First-principles data

revPBE predicts that FeNiB8 (C2/m) has a computed band gap of 0.00 eV. DFT (PBE) gives an isolated sheet of chromium phosphorus tetrasulfide a computed band gap of 0.71 eV.